Computed values

## a-SiO2 with a surface OH coverage of 4.1 per nm², reaction O-H* + Cu(hfac)2 → O-Cu(hfac)* + Hhfac (Cu(hfac)2 = bis(hexafluoroacetylacetonato)copper), 2.90 nm² surface unit cell
ωB97M-V//r2SCAN+rVV10 results
remark: not checked against measurements; one patch of a glass that a learned potential made; the slab has a lower form
E(adsorbed products) − E(separated reactants): -0.43 eV
reaction energy from the separated reactants to the separated products: 0.15 eV
desorption energy of the gaseous by-product: 0.58 eV

## bare Ru(0001), reaction CCTBA → Co2(CO)5(C6H10)* + CO* (CCTBA = dicobalt hexacarbonyl tert-butylacetylene) at a full inhibitor layer of butanethiol (bound by BuSH → C4H9S* + ½ H2; 5.7 per nm²), less one molecule per cell,, 1.57 nm² cell
rev-vdW-DF2//r2SCAN+rVV10 results
remark: not checked against measurements; a spectator ligand has slipped on or left its metal; other bonds change too
E(adsorbed products) − E(separated reactants): 1.13 eV

## clean (100)-oriented TiN surface, reaction Hf(MeCp)2Me2 → C14H19Hf* + H* (by C-H scission, on the surface's metal atoms; Hf(MeCp)2Me2 = dimethylbis(methylcyclopentadienyl)hafnium), in-plane cell area 1.78 nm², pressure of the gas 10 Pa
transition-state theory on r2SCAN+rVV10 results
remark: this method missed its lab check on sticking probabilities
Arrhenius activation energy of the reaction from the adsorbed state at 250 °C: 1.28 eV
log10 A (s⁻¹), reaction from the adsorbed state, 250 °C: 12.3
log k (base 10, k in s⁻¹) for the surface reaction from the adsorbed state at 250 °C: -0.1
log10 γ (γ = reaction probability per collision) at 250 °C: -7.3

## amorphous HfO2 with 6.7 OH per nm², reaction [C7H7N]H* + Hf(NMe2)4 → [C7H7N]Hf(NMe2)3* + HNMe2 (Hf(NMe2)4 = tetrakis(dimethylamido)hafnium) at a full inhibitor layer of p-toluidine (bound by toluidine + OH* → C7H8N* + H2O; 4.2 per nm²), less one molecule per cell,, 1.19 nm² cell
rev-vdW-DF2//r2SCAN+rVV10 results
remark: not checked against measurements; an unconfirmed saddle; one patch of a glass that a learned potential made; other bonds change too
ΔE‡ relative to the separated reactants: 1.38 eV
surface reaction barrier starting from the adsorbed state: 2.12 eV